RuB2, (110)-cut slab, thickness ≈ 7 Å, C substituted for the outermost B / DFT-r2SCAN / work function 5.45 eV
TiRuCoAl(110) (F-43m, no. 216), 10.4 Å thick layer / r2SCAN+rVV10 / work function 4.57 eV
CrRh2(010) (Cmcm, no. 63), 6.8 Å thick layer / r2SCAN+rVV10 / work function 5.06 eV
CaPd2In7(100) (I4/mmm, no. 139), 6.9 Å thick layer / rev-vdW-DF2 / work function 4.12 eV